Calculated properties

Q: What does RPBE ΔSCF on r2SCAN+rVV10 geometries give for a C atom (in C12H29N3Ta; bonded to N and 3 C) of reacted Ta(NtBu)(NEt2)3 (split into C12H29N3Ta (on Si and Ti) and C4H10N (on Si and Ti)) on pristine C54 TiSi₂(001) (adsorbate coverage of 0.64 per nm²) (remark: its lab check passed, but had no case like this; the thin slab distorts; the surface is metastable, as it has a lower form; other products may be lower)?
A: The EB(C 1s) (EF = 0, calibrated to one experimental line) is 286.26 eV.

Q: What does transition-state theory on HSE06-D3(BJ)//r2SCAN+rVV10 give for the reaction [C4H9S]* + Hf(MeCp)2Me2 → Me* + [C4H9S]Hf(MeCp)2Me (Hf(MeCp)2Me2 = dimethylbis(methylcyclopentadienyl)hafnium) at a full inhibitor layer of butanethiol (bound by BuSH + OH* → C4H9S* + H2O; 3.3 per nm²) on a-HfO₂ with an OH site density of 6.7 sites/nm² (supercell area 1.19 nm², p_gas = 10 Pa) (remark: not checked against measurements; an unconfirmed saddle; in the adsorbed product the ligand only bridges to the surface; one patch of a glass that a learned potential made; with estimated vibrations)?
A: The log10 of the reverse rate constant in s⁻¹ at 250 °C is 11.8.

Task: estimate the CCSD(T)//ωB97X-D3(BJ) result for the gas-phase dissociative electron attachment e⁻ + HfCl(OH) → HfCl⁻ + OH (remark: not checked against measurements; the spin-orbit correction may lower a closed shell slightly too much).
Answer: thermodynamic threshold (T = 0 K) 5.44 eV

Task: estimate the r2SCAN on r2SCAN+rVV10 geometries result for Lu on the Ga site at the 180° domain boundary on the (10-10) plane in wurtzite GaN (IDB* boundary (zigzag), defect carrying charge 0, sheet density of one defect per 99 Å², wall translated with a flat profile) (remark: not checked against measurements).
Answer: barrier to the wall stepping through the defect in the more favorable direction 3.348 eV, migration barrier for the domain-wall step through the defect, harder direction 3.486 eV, overall energy barrier for the domain wall to pass the defect, easier direction 3.504 eV, overall energy barrier for the domain wall to pass the defect, harder direction 3.521 eV and domain-wall motion barrier without the defect, for the same wall area 3.418 eV